Task: estimate the r2SCAN+rVV10 result for SrCaSb4 in Pm.
Answer: L* value 78, colour parameter a* -2, b* coordinate in CIELAB colour space 0.00 and CIE 1976 a,b chroma 2

Task: estimate the r²SCAN result for La₂Tc₂O₉ (lanthanum technetium oxide) in P1̄.
Answer: spacing between the uppermost valence band and the next one of like spin 0.00 eV

Q: What does r²SCAN give for CaY₂Pt₃ intermetallic in P4/mmm?
A: The interband ε2 averaged over 800–2500 nm is 12.

Task: estimate the r2SCAN+rVV10 result for ILiSeSr in R3̄m.
Answer: hole eff. mass (ab plane) 1.4 mₑ and hole mass parallel to the c-axis 1.6 mₑ